Simulation summary

transition-state theory on r²SCAN+rVV10 (no better than guessing on published processes) run on bare (001)-oriented C54 TiSi2 compared to amorphous HfO2 having 6.7 OH sites per square nanometer, initial uptake of tetrakis(dimethylamido)hafnium after the inhibitor butanethiol (100 Pa; a full layer wherever it stays), gas-phase precursor at a pressure of 10 Pa (remark: this method missed its lab check on sticking probabilities; first steps on ideal surfaces, not a film's selectivity; one patch of a glass that a learned potential made; the limits are for a further step that takes 1 s or no time; the slab has a lower form; this approach missed its lab check on selectivity; uptake on HfO2 may be too low; uptake on TiSi2(001) is rough) finished: lower limit of log10 of the uptake rate on TiSi2(001) over that on HfO2 at 150 °C = -44.3, lower limit of log10 of the uptake rate on TiSi2(001) over that on HfO2 at 250 °C = -38.0, upper-bound log10 uptake-rate ratio TiSi2(001)/HfO2 at 150 °C = -40.0, upper-bound log10 uptake-rate ratio TiSi2(001)/HfO2 at 250 °C = -32.3